The band of the O-H stretch of weakly hydrogen-bonded OH bonded to Si (one mode per cell) at the reacting site after the step O-HfCl3* + Me2NNH2 → O-HfCl2(NHNMe2)* + HCl (earlier: HfCl4 binds at O-H and loses Cl as HCl) on α-cristobalite SiO2(101) with 4.9 single silanols per nm² (1.6 nm² cell) was studied in rev-vdW-DF2 (remark: not checked against measurements; the product may have lower forms), where its infrared band strength per cell for out-of-plane polarisation equals 4.6 km/mol.
Within PBEsol, the band of the O-H stretch of weakly hydrogen-bonded OH bonded to Si (one mode per cell) at the reacting site after the step O-H* + MoO2Cl2 → O-MoO2Cl* + HCl on Si(111), with one OH on each top Si atom (1.2 nm² cell) (remark: not checked against measurements; an idealized termination; the product may have lower forms) is found to have an infrared band strength per cell for out-of-plane polarisation of 53 km/mol.
The band of the symmetric C-H stretch of CH3 bonded to Si (3 modes per cell) at the reacting site after the step N-H* + SiMe3(NMe2) → N-SiMe3* + HNMe2 on β-Si$_{3}$N$_{4}$(10-10) covered with NH$_{2}$ (4.5 nm⁻²) and NH (4.5 nm⁻²) (1.3 nm² surface cell) was studied in r2SCAN+rVV10 (remark: not checked against measurements; the product may have lower forms), where its infrared band strength per cell for out-of-plane polarisation equals 6.2 km/mol.
The band of the bend of OH bonded to Ga and In (mixed with the bend of OH bonded to two Zn; the 3rd highest in wavenumber of 4 such; one mode per cell) at the reacting site after the step O-H* + WF6 → O-WF5* + HF on amorphous InGaZnO4 with 6.9 OH per nm² (1.2 nm² cell) was studied in r2SCAN+rVV10 (remark: not checked against measurements; one small patch, and a learned potential made the glass; the product may have lower forms), where its infrared band strength per cell for out-of-plane polarisation equals 0.3 km/mol.